Calculated properties

crystal & case & functional & remark & distance from the attacked Si to the molecule's O [Å] \\
\hline
porous organosilicate glass (SiCOH) with a CH3:Si ratio of 2:3 (Si$_{27}$C$_{18}$O$_{45}$H$_{54}$ model) & reaction Si-CH3 + CH3OH → Si-OCH3 + CH4 of one molecule with one Si-CH3 bond, at one 1.84 Å bond picked for a low transition state, with the attacked Si bonded to 3 O and 1 C, and the leaving C to 3 H and 1 Si at angles of 111°, 111° and 112° to the bond, in the product & r2SCAN+rVV10 & the glass is a bond-switching model & 1.62 \\